Simulation summary

r²SCAN+D3(BJ) gives Ga$_2$Se$_3$S$_2$ (Cm, #8) an E$_f$ of -0.52 eV per atom.

rev-vdW-DF2 gives Pt$_2$HfNbS$_8$ (C2/m, #12) (remark: doubtful: it includes the strain energy of another functional's geometry) an E$_f$ of -0.99 eV per atom.

PBEsol gives Ni$_3$Pt$_2$Fe$_3$Mn$_2$ (P4/mmm, #123) (remark: not the ground state) an E$_f$ of -0.05 eV per atom.

AM05 predicts that AgSbF$_4$ (Pmn2$_1$, #31) (remark: doubtful: it includes the strain energy of another functional's geometry) has an E$_f$ of -1.80 eV per atom.

PBEsol predicts that Ni$_5$PdFeMn (Amm2, #38) has an E$_f$ of -0.07 eV per atom.

PBEsol predicts that Hf2N2O (I4/mmm) has an E$_f$ of -2.34 eV per atom.

MACE-MPA-0 (machine-learned potential) predicts that Cu$_3$Pt$_2$Co$_2$ (R3m, #160) has an E$_f$ of 0.03 eV per atom.

SCAN+rVV10 predicts that Ge$_7$SSe$_5$Te (R3m, #160) (remark: doubtful: it includes the strain energy of another functional's geometry) has an E$_f$ of -0.17 eV per atom.

HSE06 gives ordered AlAs$_{0.375}$Sb$_{0.625}$ (R3m, #160) (R3m site ordering, fraction of unlike pairs = 38%) an E$_f$ of -0.38 eV per atom.

PET-OMat-S (machine-learned potential) gives Sn$_2$IrLi (Cmcm, #63) (remark: doubtful: it relaxed to a cell whose proportions differ from the given one's by over 8%) an E$_f$ of -0.33 eV per atom.

BEEF-vdW gives WNi3 (P4/mmm) an E$_f$ of 0.05 eV per atom.

vdW-DF2 predicts that SrPb5Se6 (C2/m) (remark: doubtful: it includes the strain energy of another functional's geometry) has an E$_f$ of -0.92 eV per atom.

SevenNet-l3i5 (machine-learned potential) predicts that AlCsTe$_2$ (C2/c, #15) has an E$_f$ of -0.88 eV per atom.

N12 gives BiScO$_3$ (C2/m, #12) an E$_f$ of -2.35 eV per atom.

SCAN+rVV10 predicts that Ni2CuGa (P4/mmm) has an E$_f$ of -0.27 eV per atom.

PET-MAD-S 1.6 (machine-learned potential) predicts that Sn$_3$Pb$_2$CdTe$_5$Se (Cm, #8) has an E$_f$ of -0.40 eV per atom.